First-principles data

Formula	Symmetry	System	Functional	Remark	Result
ordered BiSbAs₀.₅P₁.₅	Cm	-	MACE-MPA-0 (machine-learned potential)	-	formation energy 0.07 eV per atom
CaLa2ThN4	I4/mmm	Ce substituting for Th, 1 in 4	r2SCAN	-	ΔE_sub 0.59 eV
Ba₂SiSe₅	Cm	Se_Si (q = 0), 32-atom cell, from the pure elements	HSE06	doubtful: it includes the strain energy of another functional's geometry	formation enthalpy 3.06 eV
Pb₂FeC₆N₆	P-3	nanosheet, 1 layer	r2SCAN+rVV10	-	mean distance to the closest neighbouring atom 1.359 angstrom; separation of the outermost nuclei along the surface normal 6.069 angstrom; lattice constant a 7.503 angstrom
GaV₂C MAX phase	-	(10-10)-oriented surface, 7.5 Å film	r2SCAN	-	theoretical bandgap 0.00 eV
Rh3Pd	P4/mmm	(110) surface, 5.7 Å film	r2SCAN	-	workfunction 4.95 eV
ZnInNO	Pmc21	neutral In vacancy, 32-atom cell, from the pure elements	PBEsol	-	formation enthalpy 5.69 eV
La3Ta2N6	I4/mmm	(101) surface, 4.0 Å film	HISS	doubtful: it includes the strain energy of another functional's geometry	γ_surf 1.34 J/m^2